{"formula": "In-Zn-O in the amorphous phase (In:Zn at. ratio 5:1)", "case": "O atom (bonded to 3 In and 1 Zn; to 3 In without the defect; 3.03 Å from the defect) at an O vacancy holding one H (charge +1; as H on metal; the missing O was bonded to 4 In; nearest metals In at 2.0 Å, In at 2.4 Å, In at 2.5 Å, In at 2.7 Å and Zn at 3.1 Å)", "xc": "HSE06 on r²SCAN geometries", "remark": "such values missed their lab check; a learned potential made the glass", "C_Q(¹⁷O) [MHz]": -2.95}
{"formula": "InGaZnO4 in a low-density amorphous state at 5.24 g/cm³", "case": "hydroxyl's O at interstitial H (charge +1)", "xc": "LAK with a full core hole on r²SCAN geometries", "remark": "such values missed their lab check; a learned potential made the glass; some sites aren't minima in HSE06; some sites include a lasting rearrangement of the glass", "O K-edge XAS centroid (528–548 eV, 1 eV broadening, calibrated to the measured ZnO peak), averaged over the 5 sites bonded to 1 In and 1 Ga [eV]": 539.46, "E_centroid (O K-edge XAS, 528–548 eV, 1 eV broadening, calibrated to expt. ZnO peak, avg. of the 3 sites bonded to 1 In + 1 Ga + 1 Zn) [eV]": 539.28, "centroid of the O K-edge X-ray absorption spectrum between 528 and 548 eV, broadened by 1 eV, aligned to the experimental peak of ZnO and averaged over the 3 sites where O is coordinated by 3 Zn [eV]": 539.21, "O K-edge onset shift relative to the same atom without the defect, averaged over 36 sites [eV]": 1.98, "ΔE_onset (O K-edge XAS, same atom with defect minus without, min over 36 sites) [eV]": 1.26}
{"formula": "non-crystalline HfO2 carrying 6.7 OH per nm² of surface", "case": "C atom (in CHF2; bonded to H and 2 F, and to O of the surface) of reacted CF2 (turned into CHF2 (with H from the slab, on Hf and O)), coverage 0.84 per nm²", "xc": "r²SCAN ΔSCF on r²SCAN+rVV10 geometries", "remark": "its lab check passed, but had no case like this; one small patch, and a learned potential made the glass; other products may be lower", "EB(C 1s) (adsorbate-free surface E_vac = 0, calibrated to one experimental line) [eV]": 295.07}
{"formula": "SiF-Si bond at a vertex of a ten-atom silicon cage with H caps, as on Si(111), under oxidation by ClO⁻ in water", "case": "3 further explicit waters, etchant at 1 mol/L, multistep oxidation", "xc": "r²SCAN-D4/SMD//B3LYP-D4", "remark": "this method missed its lab check; the change with temperature is unreliable; the vibrations don't confirm a saddle; only the oxidant's O transfer was searched, and its Cl transfer may be much faster", "common logarithm of the transition-state theory (TST) rate per bond per second in 1 molar etchant at 80 °C": 4.9}
{"formula": "NO adsorbed on Mo(110) precovered with 2.7 CH2CHCH2 per nm²", "case": "1.12 nm² cell", "xc": "optB88-vdW//rev-vdW-DF2", "remark": "the same calculation in rev-vdW-DF2 missed its lab check on clean surfaces", "ΔE_ads (negative for stable adsorption) [eV]": -3.82, "weakening of adsorption relative to the clean surface (positive if weaker) [eV]": -0.02}
{"formula": "α-cristobalite SiO2(101) surface with 2.4 trimethylsiloxy and 2.4 OH groups per nm²", "case": "band of the rock of CH3 bonded to Si (mixed with the motion of the slab's own bonds; the highest in wavenumber of 3 such; 4 modes per cell) at the reacting site before the step O-H* + HfCl4 → O-HfCl3* + HCl, 1.6 nm² cell", "xc": "PBEsol", "remark": "not checked against measurements; one of several forms of this termination; less sure, as it couples to atoms that were held", "IIR per cell (E ⊥ surface) [km/mol]": 51}
{"formula": "aqueous cleavage of the Si-Sb bond of Si(OH)3-SbH2 (a cluster model of antimony-doped silicon) by water", "case": "3 further explicit waters, in pure water, associative path", "xc": "ωB97M-V/SMD//B3LYP-D4", "remark": "this method missed its lab check; the change with temperature is unreliable", "Δ‡G at 80 °C (greatest increase from the reactants or any preceding local minimum) [kJ/mol]": 69.5, "common logarithm of the transition-state theory (TST) rate per bond per second in pure water at 80 °C": 2.6, "Δ‡G at 160 °C (greatest increase from the reactants or any preceding local minimum) [kJ/mol]": 82.9, "common logarithm of the transition-state theory (TST) rate per bond per second in pure water at 160 °C": 3.0}
{"formula": "4H-SiC", "sg": "P63mc", "case": "S on C's site next to interstitial F, 4H polytype, charge +1, Cs symmetry, local vibrational mode: the only one found about its light atoms, mostly of atoms other than the defect's F, in a phonon gap", "xc": "r²SCAN", "remark": "further local modes may be missing", "fraction of the mode's kinetic energy on a C atom 2.29 Å from the defect's F atom (larger fraction of 2 such atoms)": 0.52, "kinetic energy fraction of the mode localized on the smaller contributor of the 2 C neighbors at 2.29 Å from the defect F": 0.10, "fraction of the mode's kinetic energy on a nearby Si atom": 0.07, "fraction of the mode's kinetic energy on a Si atom 1.93 Å from the defect's F atom": 0.04, "fraction of the mode's kinetic energy on a C atom 2.34 Å from the defect's F atom": 0.02}
{"formula": "magnesium monoxide", "sg": "Fm-3m", "case": "gallium-gallium pair (Ga_Mg–Ga_Mg), in its lowest form at each charge", "xc": "HSE06", "remark": "the pair may not be bound; not checked against measurements", "P_min (q = +2, EF at VBM), lowest principal value of the elastic dipole tensor Pij (P > 0 for expansion) [eV]": 0.0, "elastic dipole P_mid (intermediate eigenvalue, positive for outward expansion of the crystal), charge +2, EF = VBM [eV]": 0.2, "largest principal elastic dipole component, q = +2, Fermi level referenced to and set at the VBM (positive sign for lattice dilation) [eV]": 0.8}
{"formula": "In-Ga-O in the amorphous phase (In:Ga at. ratio 1:1)", "case": "O atom (bonded to 2 In and 2 Ga; 2.85 Å from the defect) at interstitial H (charge -1; as H on metal; nearest metals Ga at 1.5 Å, In at 2.0 Å, In at 2.8 Å, Ga at 3.1 Å and In at 3.5 Å)", "xc": "LAK on r²SCAN geometries", "remark": "such values missed their lab check; a learned potential made the glass; usually not the lowest form at this charge", "C_Q(¹⁷O) [MHz]": 1.97}
{"formula": "interstitial H near the interface of amorphous Al2O3 on amorphous Si3N4", "case": "2.3 Å into the amorphous Si3N4 from interface 2, bonded to 1 N at charge +1, bonded to 1 Si at charge -1, Fermi level at the VBM of amorphous Si3N4, against H2 molecules", "xc": "HSE06", "remark": "one site in one model; not checked against measurements", "formation energy of the +1 charge state [eV]": -2.17, "formation energy of the -1 charge state [eV]": 2.60}
{"formula": "protolytic ligand exchange Hf(N(CH3)2)4 + HI → Hf(N(CH3)2)3I + HN(CH3)2 in the gas phase", "xc": "r²SCAN-D4//ωB97X-D3(BJ)", "remark": "the same calculation in ωB97M-V missed its lab check on transition metals' reaction enthalpies", "reaction enthalpy ΔHr (298 K) [kJ/mol]": -111.8}
{"formula": "a Ga vacancy near the interface of Al2O3 on As-terminated In0.5Ga0.5As(001)", "case": "2.4 Å into the In0.5Ga0.5As from interface 2, the lower As-terminated (001) face of In0.5Ga0.5As against Al2O3, at a site bonded to 4 As", "xc": "HSE06", "remark": "one site in one model; one charge is only metastable; the defect moves or rebonds away from this site; not converged with the cell's size; this method missed its lab check", "ε(-1/-2) − E_VBM, a-Al2O3 [eV]": 5.06, "trap depth below the conduction band of amorphous Al2O3, -1/-2 transition [eV]": 0.37, "-1/-3 CTL relative to the In0.5Ga0.5As VBM [eV]": 1.11, "thermodynamic transition level (-1/-3), energy below the conduction band edge of In0.5Ga0.5As [eV]": -0.59, "ε(-1/-3) − E_VBM, a-Al2O3 [eV]": 4.69, "trap depth below the conduction band of amorphous Al2O3, -1/-3 transition [eV]": 0.74}
{"formula": "isolated Pt adatom on Ag(111) under 1.5% biaxial tensile strain", "xc": "PBEsol", "remark": "not checked against measurements", "Ed (hopping, easiest direction) [eV]": 0.068}
{"formula": "Si0.5Ge0.5 grown pseudomorphically on Si(001)", "case": "Ge atom (bonded to 1 Si at 2.41 Å and 2 Ge at 2.46 to 2.52 Å; 2.1 Å from the defect's centre; 6.2 Å into the Si0.5Ge0.5 from the interface) at a Si vacancy (charge -1; spin moment 1 μB; 4.9 Å into the Si0.5Ge0.5 from the interface) in a stack", "xc": "r²SCAN ΔSCF on HSE06 geometries", "remark": "atoms' shifts narrowly missed their lab check; one small model of the interface; the mean of any spin-split line", "shift in the germanium 2p core-electron binding energy from its mean inside the pristine Si0.5Ge0.5 [eV]": -0.75}
{"formula": "Ga2O3 in the amorphous state", "case": "O atom (bonded to 3 Ga; 3.33 Å from the defect) at an O vacancy with one H 2.3 Å away (charge -1; as H on metal; the missing O was bonded to 3 Ga; the metals nearest to the vacant site are Ga at 1.0 Å, Ga at 1.7 Å, Ga at 3.0 Å, Ga at 3.5 Å and Ga at 3.6 Å)", "xc": "r²SCAN", "remark": "such values missed their lab check; a learned potential made the glass; metals trap two of the electrons; includes a lasting rearrangement of the glass", "C_Q(¹⁷O) [MHz]": 7.00, "quadrupole asymmetry parameter η": 0.20}
{"formula": "AlN(0001) with 0.75 F per top-layer Al atom", "case": "C atom (bonded to 2 H, O and C) of intact adsorbed EtOH, coverage 1.00 per nm²", "xc": "HSE06 ΔSCF on r²SCAN+rVV10 geometries", "remark": "not checked against measurements; the slab has an unscreened polarization field; a bond of the surface opens", "C 1s XPS binding-energy shift from gaseous ethanol C bonded to 2 H, O and C [eV]": 0.34}
{"formula": "hydroxylated α-Al2O3(1-102), with 4.1 terminal OH and 4.1 bridging OH per nm², after replacing 5.8 OH per nm² by Cl", "case": "reaction OH(surface) + HCl(g) → Cl(surface) + H2O(g), 1.22 nm² cell", "xc": "RPBE//r²SCAN+rVV10", "remark": "not checked against measurements; a rebuilt layer, which a real surface needn't reach; the starting surface has a lower form", "average reaction energy from 2.5 per nm² to this coverage [eV]": 0.26}
{"formula": "inward B diffusion at stepped Rh(211)", "case": "1.4 B atoms/nm², from its most stable site on the surface to that up to 2.15 Å deep", "xc": "BEEF-vdW on rescaled rev-vdW-DF2 geometries", "remark": "not checked against measurements", "overall ΔE‡ (no ZPE correction) [eV]": 0.91}
{"formula": "interstitial-type O defect near the boundary of non-crystalline La2O3 on non-crystalline SiO2", "case": "1.8 Å into the amorphous La2O3 from interface 1, bonded to 4 La at charge +2, bonded to 4 La at charge -2", "xc": "r²SCAN", "remark": "one site in one model; the defect moves or rebonds away from this site; not converged with the cell's size; its depth differs with its charge; the same calculation in HSE06 missed its lab check", "ε(+2/0) − E_VBM, a-La2O3 [eV]": 0.60}
{"formula": "amorphous indium gallium zinc oxide with an atomic ratio of In:Ga:Zn = 1:1:4", "case": "O atom (bonded to 2 In and 2 Zn; 2.88 Å from the defect) at an O vacancy holding one H (charge -1; as H on metal; the missing O was bonded to 1 Ga and 2 Zn; nearest metals Ga at 1.6 Å, Zn at 1.7 Å, Zn at 2.3 Å, Zn at 3.1 Å and Zn at 3.2 Å)", "xc": "r²SCAN", "remark": "not checked against measurements; a learned potential made the glass; metals trap two of the electrons, and in HSE06 such forms are almost never as stable as charge +1; without the cell's charged background, about 0.2 eV higher per unit of positive charge; with the core hole its sign may differ", "ΔEB(O 1s, initial state) with respect to the pristine-film O average [eV]": 0.06, "change in the atom's initial-state O 1s binding energy on introducing the defect [eV]": 0.01}
{"formula": "reaction NiCp(NO)* → Ni(Cp)* + NO* on Ni/Si-terminated NiSi(111) precovered with 1.9 (Cp) per nm²", "case": "1.54 nm² cell", "xc": "r²SCAN+rVV10//rev-vdW-DF2", "remark": "the same calculation in rev-vdW-DF2 missed its lab check on clean surfaces' barriers; the clean surface's cell may differ in width", "ETS(covered) − ETS(clean), both relative to the gas phase [eV]": 0.20}
{"formula": "2H-MoSe2:V (P63/mmc, [V] = 6.7×10²⁰ cm⁻³, 4.17% of Mo sites)", "case": "bulk layered crystal, periodic array of neutral dopants, at the undoped r2SCAN+rVV10 lattice, no spin-orbit coupling", "xc": "HSE06 on r²SCAN+rVV10 geometries", "remark": "this method missed its lab check", "optical m* (undoped host, RBA, same hole density p) [m_e]": 0.911, "rigid-band unscreened plasma energy of the pristine host at equal hole density [eV]": 1.01}
{"formula": "H2O adsorbed on the O-precovered (8.9 nm⁻²), Al/Rh-terminated RhAl(110) surface", "case": "1.01 nm² cell", "xc": "rev-vdW-DF2", "remark": "this method missed its lab check on clean surfaces; the surface itself rearranges; may include a further rebuilding of the surface", "ΔE_ads (negative for stable adsorption) [eV]": -1.24, "weakening of adsorption relative to the clean surface (positive if weaker) [eV]": -0.71}